Within r2SCAN meta-GGA, the CdSnO2(110) surface (space group P21/m) (8.3 Å thick film) is found to have a γ_surf of 0.41 J m⁻².
Within r2SCAN meta-GGA, TiCoCu2 (space group P4/mmm) is found to have a volume of 12.1 Å³ per atom.
Within HSE03, a Sn substitutional on Al (Sn_{Al}) in Mg6ZnAl (space group P-6m2) (1-in-6 replacement) is found to have an electronic density of states near the Fermi level (within about 0.4 eV) of 0.342 states/eV per atom.
A Fe substitutional on Ir (Fe_{Ir}) in Nb2Ir2GaBi (space group Fdd2) (1-in-8 replacement) was studied in r2SCAN meta-GGA, where its lattice parameter a equals 8.702 Å, its unit cell dimension b equals 8.701 Å, its cell parameter along the c axis equals 12.26 Å, its average of the 8 shortest interatomic distances from the doping site equals 2.605 Å and its volumetric strain based on volume per atom equals -1.109 %.
A two-dimensional crystal of VNICl3 (space group P-1) (2-layer) was studied in rVV10, where its calculated E_gap equals 1.01 eV.
Within LAK, La2Rh5B4 (space group Fmmm) is found to have an electronic density of states near the Fermi level (within about 0.4 eV) of 0.314 states/eV per atom.
Within PBEsol+U, a neutral Li interstitial in CoBiAsO5 (space group P-1) (32-atom cell) is found to have a net spin magnetisation per cell of 11 μ_B and a maximum atom-resolved spin moment of 2.786 μ_B.
Within r²SCAN+rVV10, a Cr substitutional on Mn (Cr_{Mn}) in Mn2Pd4SnSb (space group R-3m) (1-in-8 replacement) is found to have an electronic density of states near the Fermi level (within about 0.4 eV) of 0.394 states/eV per atom, a spin polarization P close to the Fermi level of -2.78 %, a net spin magnetisation per cell of 34.91 μ_B and a maximum atom-resolved spin moment of 4.296 μ_B.